compound	symmetry	case	method	result
tetragonal HfZr3Pd2 intermetallic	P4mm, tetragonal	under 8 GPa	HSE06	atomic volume 18.8 Å^3/atom
FeCoSn3Si	C2	-	PET-OMat-S (machine-learned potential)	atomic volume 17.1 Å^3/atom
trigonal WNbMo4 intermetallic	P-3m1, trigonal	-	PBEsol	shear modulus (VRH average) 118.1 GPa; isotropic Young's modulus in the Voigt–Reuss–Hill (VRH) scheme 309.1 GPa; second-order elastic constant C11 418.6 GPa; second-order elastic constant C12 187.1 GPa; second-order elastic constant C13 203.9 GPa; second-order elastic constant C33 402.9 GPa
Mn2YBiO6	R3	-	LDA	total magnetic moment per atom 0.79 μB per atom
tetragonal gold gallium selenide (AuGaSe2)	P-4m2, tetragonal	at the lattice parameters of AgGaSe2	r2SCAN	wavenumber of the lowest-lying optical phonon at the Brillouin zone centre (negative if imaginary) -41.20 cm-1
LaScPt2Ge2	P-3m1	-	rev-vdW-DF2	formation energy per atom -1.12 eV atom⁻¹
rhombohedral Zn2Mg2SeTe3	R3m, rhombohedral	[11-20] axis strained by +2%, remaining dimensions unchanged	RS-DDH	calculated smallest direct gap 2.396 eV
YAuAg	Cmcm	-	r2SCAN	atomic volume 21.5 Å^3/atom